First-principles data

bare Ru(0001) against SiOCH (modelled by methylated amorphous SiO2 with 2.8 Si-CH3 and 1.4 OH per nm²), initial uptake of tricarbonyl(trimethylenemethane)ruthenium after the inhibitor 3-hexyne (100 Pa; a layer with a one-molecule gap in each cell wherever it stays), precursor at 10 Pa; transition-state theory on r2SCAN+rVV10 (no better than guessing on published processes) (remark: this method missed its lab check on sticking probabilities; first steps on ideal surfaces, not a film's selectivity; one patch of a glass that a learned potential made; the limits are for a further step that takes 1 s or no time; the slab may have a lower form; this approach missed its lab check on selectivity; uptake on Ru(0001) is rough; uptake on SiOCH may be too low); lower bound on the orders of magnitude by which uptake is faster on Ru(0001) than on SiOCH at 250 °C -1.2; lower bound on the orders of magnitude by which uptake is faster on Ru(0001) than on SiOCH at 350 °C -1.0; orders of magnitude by which uptake on Ru(0001) is faster than on SiOCH at 250 °C, upper limit 0.2; orders of magnitude by which uptake on Ru(0001) is faster than on SiOCH at 350 °C, upper limit 2.3